1. CsFe2O4 in P6322: DFT-r2SCAN enthalpy of formation -1.62 eV atom⁻¹
2. Cs2Hg3Te4 in Pbcn: r2SCAN+rVV10 enthalpy of formation -0.64 eV atom⁻¹
3. Fr2TeAt6 in P63mc: r2SCAN+rVV10 cell volume per atom 48.1 Å³ per atom
4. Fe4HgBi12 in Im-3: DFT-PBE largest atom-resolved magnetic moment 1.69 μB, spontaneous magnetization 0.00 T, absolute DOS spin polarization at EF 0.0 %, magnetic energy difference ΔE = E_other − EFM (lowest-energy other order) -16 meV per magnetic atom
5. CaCrO4 in I4_1/amd: DFT-r2SCAN net spin moment 0.00 Bohr magnetons per atom
6. NaCuCr2S4 in Ima2: DFT-r2SCAN largest atom-resolved magnetic moment 2.85 μB, spontaneous magnetization 0.52 T, magnetic energy difference ΔE = E_other − EFM (lowest-energy other order) 5.7 meV per magnetic atom
7. Rb3TaTe5 in P6_3/m: r2SCAN+rVV10 calculated density 5.51 g/cm^3, decomposition energy (negative if stable) 28 meV per atom, cohesion energy 3.44 eV atom⁻¹, density of states at the Fermi level 0.44 per eV per atom
8. K2LiLuSb2 in P-4m2: DFT-HSE06 calculated band gap Eg 2.04 eV
9. Zr3Rh2IrSn3 in P-62c: DFT-r2SCAN cell volume per atom 19.1 Å³ per atom
10. EuNiSi in I4_1md: DFT-r2SCAN calculated band gap Eg 0.00 eV
11. CoPO4 in I-4: r2SCAN+U calculated density 2.78 g/cm^3
12. Rh2BeGe in Fm-3m: DFT-r2SCAN net spin moment 0.00 Bohr magnetons per atom